DFT results

| Compound | Space group | Case | Method | Remark | Result |
|---|---|---|---|---|---|
| HfS₂Se₂Sn | Cm | - | vdW-DF3-opt2 | - | V/N 24.4 Å³/atom |
| YZr2Ni | P4mm | - | LDA | - | V/N 20.1 Å³/atom |
| Al₄InP₄Sb | R3m | - | PBEsol | - | elastic modulus C33 144.2 GPa; elastic modulus C44 31.83 GPa; isotropic Poisson ratio (VRH) 0.281; estimated Vickers hardness (empirical correlation) 5.687 GPa; longitudinal wave velocity of the polycrystalline aggregate 6.047 km s⁻¹; polycrystalline shear wave velocity 3.335 km s⁻¹ |
| Ag₃Co₂Ti₃ | P-62m | lattice parameters set to Ti₃Co₂Cu₃ values | r²SCAN | - | mean distance to the closest neighbouring atom 2.481 angstrom; ⟨d⟩ from the Ag site to its 12 NNs 2.717 angstrom |
| Si₃Sn | Pmmn | -1.5% axial strain in the [010] direction | PBEsol | - | V/N 23.0 Å³/atom |
| AlTe | R-3m | +1.5% biaxial strain in the (0001) plane | evGW0@r²SCAN | - | calculated lowest direct bandgap 2.336 eV |
| AlGaRu₂ | Fm-3m | - | LDA | - | calculated VBM–CBM gap 0.00 eV |
| AlGa₂P₃ | P3m1 | under biaxial strain of +1% in the (0001) plane | r²SCAN0 | - | calculated VBM–CBM gap 3.07 eV |
| Ta2Nb2Mo3Pt | Pmmm | - | HSEsol | - | bulk modulus B_0 259 GPa |
| RbLiCdF6 | P312 | - | r²SCAN | doubtful: two programs disagree under PBEsol | ⟨d⟩ from the Cd site to its 6 NNs 2.061 angstrom |
| GaRuZn | Cmcm | - | HSEsol | - | calculated VBM–CBM gap 0.00 eV |
| ScTaN2O | Pmc21 | - | HSE06 | - | calculated VBM–CBM gap 2.46 eV |